DFT results

## (10-10)-oriented hexagonal SrPd2Al surface (P63/mmc, hexagonal), 7.5 Å slab
GAM results
work function: 3.3 eV

## CrRh2 (P63/mmc), (0001) surface, 12.7 Å film
HSE06 results
work function: 4.5 eV

## Au6Ag5Sn, (010) film, ~9 Å thick ({11-20} of the parent hexagonal lattice), outermost Ag replaced by Li
HSE12 results
work function: 3.6 eV

## (11-20)-oriented trigonal Al2BP2As surface (P3m1, trigonal), 5.5 Å slab
PBEsol results
work function: 5.1 eV

## (10-10)-oriented hexagonal BaCa3Pd surface (P63/mmc, hexagonal), 14.1 Å slab
HSE06 results
work function: 2.5 eV

## VCr2Pt8 (Immm), (001) surface, 5.8 Å film
r²SCAN results
work function: 5.0 eV

## VRuCoGa (P4mm), (110) surface, 6.3 Å film
r²SCAN results
remark: doubtful
work function: 4.8 eV

## (110)-oriented tetragonal Cr4Al surface (I4/m, tetragonal), 9.0 Å slab
HSE06 results
work function: 3.9 eV

## (110)-oriented monoclinic Ba3CuIn surface (C2/m, monoclinic), 8.4 Å slab
HSEsol results
work function: 2.1 eV

## (001)-oriented tetragonal Rh2Zn surface (I4/mmm, tetragonal), 5.5 Å slab
PBEsol results
work function: 5.2 eV

## (110)-oriented tetragonal AuCu4 surface (I4/mmm, tetragonal), 7.7 Å slab
HSE06 results
work function: 4.6 eV

## (11-20)-oriented rhombohedral Cs3K2AuAs2 surface (R-3m, rhombohedral), 6.0 Å slab
r²SCAN results
work function: 1.5 eV